DFT results

Within DD-RSH-CAM, a Ru-for-Ga substitution (Ru$_{\mathrm{Ga}}$) in CuAu-ordered GaAlAs$_2$ (alloy with ordered site occupancies) is found to have a distance from the Ru atom to its nearest neighbour, As (charge +1) of 2.35 Å, a displacement of the Ru atom from the lattice site (charge +1) of 0.04 Å, a distance from the Ru atom to its nearest neighbour, As (charge 0) of 2.39 Å, a displacement of the Ru atom from the lattice site (charge 0) of 0.02 Å, a distance from the Ru atom to its nearest neighbour, As (charge -1) of 2.40 Å and a displacement of the Ru atom from the lattice site (charge -1) of 0.02 Å.